Task: estimate the rev-vdW-DF2 result for a Hf-for-Ta substitution in TaWGe in P31m (1/9 substitution) (remark: doubtful: it includes the strain energy of another functional's geometry).
Answer: energy of substitution -0.68 eV

Q: What does Stillinger-Weber (force field) give for ordered Cd0.125Hg0.125Zn0.75Se in Cm?
A: The G_VRH is 27.34 GPa, the isotropic Young's modulus in the Voigt–Reuss–Hill (VRH) scheme is 71.53 GPa, the maximum zone-centre phonon frequency ω_max of the modelled cell is 328.9 cm⁻¹, the Hill-averaged Poisson ratio is 0.308, the isotropic aggregate VP is 4.128 km/s and the vt (polycrystal) is 2.173 km/s.

Task: estimate the mBEEF result for RbSb2 (110) in C2/m (8.0 Å thick film).
Answer: electron affinity χ 2.60 eV

Task: estimate the HSE06 result for an In-for-Sn substitution (9-fold site) in LaRh6Sn4 in P-6m2 (1/12 substitution).
Answer: energy of substitution 1.00 eV